bare copper(111), bis(diethylamino)silane adsorbed on a full inhibitor layer of butanethiol (bound by BuSH → C4H9S* + ½ H2; 6.1 per nm²), less one molecule per cell,, simulation cell cross-section 1.48 nm² by r2SCAN+rVV10 (remark: not checked against measurements) -> molecular adsorption energy (negative if bound) -0.67 eV
clean TiN (100) facet, (ethylcyclopentadienyl)(pyrrolyl)ruthenium adsorbed on a full inhibitor layer of acetylacetone (enol) (bound by Hacac → C5H7O2* + ½ H2; 3.4 per nm²), simulation cell cross-section 1.78 nm² by optB88-vdW//r2SCAN+rVV10 (remark: not checked against measurements; its electronic state is in doubt) -> molecular adsorption energy (negative if bound) -0.73 eV
Ru(0001), with a quarter layer of O in hcp hollows (2×2), MoO2Cl2 adsorbed on a full inhibitor layer of butanethiol (bound by BuSH → C4H9S* + ½ H2; 5.7 per nm²), less one molecule per cell,, 1.76 nm² cell by r2SCAN+rVV10 (remark: not checked against measurements; it binds more strongly between the inhibitors; the reference layer relaxed to a lower form) -> molecular adsorption energy (negative if bound) -0.64 eV
F/NH-terminated amorphous Si3N4 (4.3 F nm⁻², 4.3 NH nm⁻²), methoxo(methyl)bis(methylcyclopentadienyl)hafnium adsorbed, simulation cell cross-section 1.16 nm² by optB88-vdW//r2SCAN+rVV10 (remark: not checked against measurements; one patch of a glass that a learned potential made; the slab has a lower form) -> molecular adsorption energy (negative if bound) -1.21 eV
amorphous HfO2 with 6.7 OH per nm², H2O adsorbed on a full inhibitor layer of 1-octanethiol (bound by OctSH + OH* → C8H17S* + H2O; 4.2 per nm²), 1.19 nm² cell by optB88-vdW//r2SCAN+rVV10 (remark: r2SCAN+rVV10 missed its lab check on layers' densities and losses; one patch of a glass that a learned potential made) -> molecular adsorption energy (negative if bound) -1.06 eV
bare tungsten(110), tricarbonyl(cycloheptatriene)molybdenum adsorbed on a full inhibitor layer of butanethiol (bound by BuSH → C4H9S* + ½ H2; 6.1 per nm²), less one molecule per cell,, simulation cell cross-section 1.48 nm² by optB88-vdW//r2SCAN+rVV10 (remark: not checked against measurements; it binds more strongly between the inhibitors; the reference layer relaxed to a lower form) -> molecular adsorption energy (negative if bound) -0.92 eV
α-cristobalite SiO2(101) with 4.9 NH2 per nm², (cyclopentadienyl)tris(dimethylamido)hafnium adsorbed, 1.63 nm² cell by rev-vdW-DF2//r2SCAN+rVV10 (remark: not checked against measurements; the slab has a lower form; the surface is metastable, as it has a lower form) -> molecular adsorption energy (negative if bound) -0.77 eV
bare Co(0001), tricarbonyl(trimethylenemethane)ruthenium adsorbed on a full inhibitor layer of butylphosphonic acid (bound by BuPO3H2 → PC4H10O3* + ½ H2; 5.4 per nm²), 1.47 nm² cell by rev-vdW-DF2//r2SCAN+rVV10 (remark: not checked against measurements) -> molecular adsorption energy (negative if bound) -0.28 eV
Mo native oxide, modeled as a-MoO3 with 4.1 OH/nm², HfCl4 adsorbed on a full inhibitor layer of pyridine (bound by pyridine → C5H4N* + H*; 2.0 per nm²), simulation cell cross-section 1.46 nm² by optB88-vdW//r2SCAN+rVV10 (remark: not checked against measurements; its electronic state is in doubt; one patch of a glass that a learned potential made) -> molecular adsorption energy (negative if bound) -2.06 eV
native-oxide model for ruthenium consisting of a disordered RuO2 layer on Ru(0001) with 3.8 OH per square nanometre, bis(ethylcyclopentadienyl)ruthenium adsorbed on a full inhibitor layer of acetic acid (bound by AcOH + OH* → C2H3O2* + H2O; 3.8 per nm²), less one molecule per cell,, simulation cell cross-section 1.57 nm² by r2SCAN+rVV10 (remark: not checked against measurements; a better pose may have been missed; one patch of a glass that a learned potential made; the reference layer relaxed to a lower form) -> molecular adsorption energy (negative if bound) -0.99 eV
amorphous Al2O3 with 7.2 OH per nm², carrying the product of Ru(chd)(CO)3 → Ru(chd)(CO)2* + CO, H2 adsorbed, 1.11 nm² cell by rev-vdW-DF2//r2SCAN+rVV10 (remark: not checked against measurements; one patch of a glass that a learned potential made; the slab has a lower form) -> molecular adsorption energy (negative if bound) -0.09 eV